Calculated properties

| compound | symmetry | system | method | remark | result |
|---|---|---|---|---|---|
| SnBiTe3 | R-3, #148 | - | r2SCAN+D3(BJ) | - | E_f -0.21 eV/atom |
| CsY2TlSe4 | P-6m2, #187 | +1% uniaxial strain along [0001] | PBEsol | - | strain-induced change in total energy 0.579 meV atom⁻¹; σ_uniaxial (tensile > 0) 0.634 GPa |
| Mg2ThS4 | Cmmm | - | PBEsol | - | B0 48 GPa |
| ordered Sr0.5Ca0.5F | R-3m, #166 | - | WC | doubtful | average electron speed at the Fermi level 2.742 10⁵ m/s |
| Rb2MgGeTe4 | I-42m, #121 | +0.8% biaxial strain in the (100) plane | B3LYP | - | calculated minimum direct band gap 2.114 eV |
| ordered Cs1.5Rb0.5S | P-4m2, #115 | - | PET-MAD-S 1.6 (machine-learned potential) | - | polycrystalline shear modulus in the Voigt-Reuss-Hill approximation 6.21 GPa; aggregate Young's modulus Y (VRH) 16.43 GPa; elastic constant C11 23.79 GPa; elastic constant C12 13.94 GPa; elastic constant C13 8.94 GPa; elastic constant C33 28.39 GPa |
| ordered Mg0.6Hg0.4Te | R3m, #160 | - | PET-MAD-S 1.6 (machine-learned potential) | - | volume per atom 34.5 Å³/atom |
| AgCaAsS4 | I-4, #82 | - | PBEsol | without LO-TO splitting | maximum zone-center phonon frequency (no LO-TO splitting) 395 cm⁻¹ |
| BaSr2CaO4 | Cmmm, #65 | - | TPSS | - | hole effective mass (harmonic mean over directions) 1.039 m_0; BaSr3O4–BaCa3O4 mixing energy (Cmmm endmembers as reference) -2.549 meV atom⁻¹ |
| CaLaPd2Sb2 | P-3m1, #164 | - | PET-OMat-S (machine-learned potential) | - | elastic constant C44 24.02 GPa; Poisson's ratio νH in the Hill approximation 0.332; polycrystalline longitudinal sound velocity 3.686 km s⁻¹; aggregate shear-wave velocity VS 1.848 km s⁻¹; ΘD (elastic) 210.3 K |
| Mg2CoZn2Hg | C2/m, #12 | - | LDA | - | density of states N(E) averaged over approximately EF ± 0.2 eV 0.516 states/eV per atom |
| Ga3AlPAs3 | Pmm2 | +1% biaxial strain in the (001) plane | mBEEF | doubtful: the cell may not be fully relaxed | strain-induced change in total energy 2.960 meV atom⁻¹; mean in-plane stress σ∥ (positive = tensile) 1.801 GPa |
| Ag2Zn2In2TeSe5 | P1, #1 | - | PET-OMAD-S (machine-learned potential) | - | volume per atom 26.5 Å³/atom |
| Pb3SnSe4 | R-3m | - | optB88-vdW | - | volume per atom 29.3 Å³/atom |
| Mg2ZnN2 | I4/mmm | - | RPA@r2SCAN | - | E_f -0.58 eV/atom |
| ordered AlTe0.25S0.75 | Cm, #8 | - | rVV10 | - | B0 30 GPa |
| Ga4Al2As5Sb | P3m1, #156 | - | PBEsol | - | polycrystalline shear modulus in the Voigt-Reuss-Hill approximation 36.30 GPa; aggregate Young's modulus Y (VRH) 91.67 GPa; elastic constant C11 116.7 GPa; elastic constant C12 44.69 GPa; elastic constant C13 29.74 GPa; elastic constant C33 137.8 GPa |
| HfTiPt2W2 | Imm2, #44 | - | PBEsol | - | volume per atom 16.9 Å³/atom |
| Mg2AlGa3O8 | R-3m, #166 | - | MACE-MPA-0+D3(BJ) (machine-learned potential) | - | B0 173 GPa |
| CdZn4SSe4 | R3m, #160 | - | PBEsol | - | electron band mass 0.09 m_0 |
| Rb2AuBr | R-3m, #166 | - | LDA | - | electron band mass 0.34 m_0 |
| CrAl | Pm-3m, #221 | - | LDA | not the ground state | volume per atom 13.1 Å³/atom |
| CuZnGe | F-43m, #216 | - | AM05 | - | lowest ω_opt(Γ) (< 0 if imaginary) 149.0 cm⁻¹ |
| MgCd2BeSe4 | Pm | - | r²SCAN | - | volume per atom 25.0 Å³/atom |
| BaZn2Pb3S6 | C2/m | - | MACE-MPA-0+D3(BJ) (machine-learned potential) | - | volume per atom 24.7 Å³/atom |
| HgPb3STe3 | R3m, #160 | - | rev-vdW-DF2 | - | E_f -0.21 eV/atom |
| Ti2Ru4AgAl3 | P4mm, #99 | - | HSE06 | - | calculated Eg 0.00 eV |
| Sr4PBiO | I4mm, #107 | - | optB86b-vdW | doubtful: it includes the strain energy of another functional's geometry | E_f -1.65 eV/atom |
| Mg2ScWO6 | C2/m | - | HSE06 | - | volume per atom 11.0 Å³/atom |
| zinc-blende BeS | F-43m | +2% biaxial strain in the (110) plane | PET-MAD-S 1.6 (machine-learned potential) | - | lowest ω_opt(Γ) (< 0 if imaginary) 531.2 cm⁻¹ |
| BiAs3S2Te4 | R3m, #160 | - | rVV10 | - | lowest ω_opt(Γ) (< 0 if imaginary) -72.03 cm⁻¹ |
| Ti6Zn2Al3In | I4mm, #107 | - | SevenNet-l3i5 (machine-learned potential) | - | polycrystalline shear modulus in the Voigt-Reuss-Hill approximation 42.41 GPa; aggregate Young's modulus Y (VRH) 113.8 GPa; maximum zone-centre phonon frequency ω_max of the modelled cell 318.4 cm⁻¹; Ti3ZnAl2–Ti3ZnIn2 mixing energy (P4/mmm endmembers as reference) -3.121 meV atom⁻¹; Poisson's ratio νH in the Hill approximation 0.341; polycrystalline longitudinal sound velocity 5.811 km s⁻¹ |